crystal & space group & functional & remark & result & experiment \\
\hline
ordered In0.5Ga0.5P & No. 156 & r²SCAN+rVV10 & - & elastic constant C33 171.2 GPa; elastic constant C44 34.44 GPa & - \\
ScMg3 & No. 221 & PBEsol & - & volume 22.5 Å³/atom & - \\
SnSi2 & P6/mmm & PET-OMat-S (machine-learned potential) & doubtful: it relaxed to a cell whose proportions differ from the given one's by over 8% & energy relative to the I-4m2 structure 262.8 meV/atom & - \\
3R-TaSe2 & R3m & PBE+D3(BJ) & - & density 8.831 g/cm³; mean distance to the nearest neighbour 2.595 Å; lattice constant a 3.425 Å; lattice constant c 18.82 Å; mean distance from the Se site to its 3 nearest neighbours 2.596 Å & density 8.6 g/cm³ (3R), a = 3.428 Å (3R) \\